Calculated properties

At the DFT (PBE) level, ordered Ga₀.₅Sc₁.₅BN₃ in Cm shows a formation energy of -0.96 eV/atom.